DFT results

[PBEsol+U] ScCu2AlO4 in C2/m (remark: doubtful): harmonic mean of the directional hole effective masses = 3.687 m0
[r2SCAN] AgHgAsO3 in Cc (remark: doubtful): harmonic mean of the directional hole effective masses = 2.553 m0
[PET-OMat-S (machine-learned potential)] ZnSe in P63mc, on the lattice of ZnS: elastic modulus C44 = 18.87 GPa
[PBEsol] Au3CuNi2Sn2 in Amm2, -2.4% uniaxial strain along [100]: lattice constant a = 3.995 Å, cell parameter along the b axis = 5.700 Å, lattice parameter c = 11.44 Å, crystal density = 12.87 g/cm³, mean nearest-neighbour distance = 2.578 Å, minimum first-shell distance around Sn = 2.575 Å
[PBEsol] Cu5Co3 in Im-3m: crystal density = 9.345 g/cm³, mean nearest-neighbour distance = 2.425 Å, lattice constant a = 5.601 Å, average distance from the Cu site to its 8 nearest neighbors = 2.425 Å
[PBE] TiNb3Ru4 in Cmmm, +2% uniaxial strain along [100]: distance from Nb to its farthest first-shell neighbor = 3.424 Å, average lateral strain = -0.680 %
[PET-OMAD-S (machine-learned potential)] ZrTiIr4 in F-43m, at 20 GPa: volume = 15 Å^3/atom
[LAK] TaVN2 in P-6 (remark: doubtful): DOS near EF (about ±0.4 eV) = 0.243 states/eV per atom
[PBEsol] 3C-SiC in F-43m, +3% biaxial strain in the (110) plane: energy difference ΔE with respect to the unstrained lattice = 30.87 meV/atom, average in-plane stress (tensile positive) = 15.23 GPa
[PBEsol] HfV3Si8 in Amm2, +1.5% uniaxial strain along [001]: lattice constant a = 7.095 Å, cell parameter along the b axis = 3.464 Å, lattice parameter c = 13.32 Å, crystal density = 5.643 g/cm³, mean nearest-neighbour distance = 2.459 Å, minimum first-shell distance around Hf = 2.635 Å
[SevenNet-l3i5 (machine-learned potential)] Mg4Zn3O7 in Cm, +1.5% uniaxial strain along [001]: energy difference ΔE with respect to the unstrained lattice = 1.678 meV/atom, uniaxial stress σ (positive in tension) = 3.673 GPa
[PBEsol] H2PbO2 in Cm: average distance from the Pb site to its 6 nearest neighbors = 2.552 Å
[r2SCAN] Ti6CN5 in P2/m: DOS near EF (about ±0.4 eV) = 0.383 states/eV per atom
[PBEsol] CoFe in P-6m2, +6.75% shear strain between [0001] and [11-20] (remark: not the ground state): theoretical energy gap = 0.0 eV; vs expt.: unstrained CoFe (phase not stated): band gap = 0 eV (metallic, no gap)
[vdW-DF-C09] ScTaO4 in Pc: electron effective mass = 1.34 m0
[PBE] PbHfO2S in P4/mmm, at 10 GPa: electron effective mass = 0.17 m0